| compound | symmetry | system | theory | remark | axial ¹⁸³W hyperfine coupling b (A∥ = a + 2b) [MHz] |
|---|---|---|---|---|---|
| diamond (carbon) | - | substitutional tungsten atom, charge +1, spin 1/2, about D2d symmetry, nucleus: W with 12 C at 1.86 to 2.60 Å, part of the defect and with the most spin | r²SCAN on HSE06 geometries | transition-metal guests' couplings missed their lab check; the orbital term is left out, and may be large; the isotropic part lacks core polarization; in a test radical the isotropic part was over 25% off the all-electron value | -22.4 |
| baddeleyite-type hafnium oxide | - | tungsten–oxygen complex (W_Hf–O_i), charge -1, spin 1/2, about C1 symmetry, nucleus: W with 8 O at 1.96 to 2.33 Å, part of the defect and with the most spin | r²SCAN on HSE06 geometries | transition-metal guests' couplings missed their lab check; the orbital term is left out, and may be large; the isotropic part lacks core polarization; in a test radical the isotropic part was over 25% off the all-electron value | 27.9 |
| InGaZnO4 | P2/m | W on In's site next to a vacancy of Ga, Ga and Zn ordered in rows, charge -1, spin 1/2, on the In site with 6 O at a mean 2.19 Å, about C1 symmetry, nucleus: W with 6 O at 1.80 to 2.10 Å, part of the defect and with the most spin | DD-PBE0 on HSE06 geometries | transition-metal guests' couplings missed their lab check; sensitive to the k-mesh; the orbital term is left out, and may be large; the isotropic part lacks core polarization | -34.5 |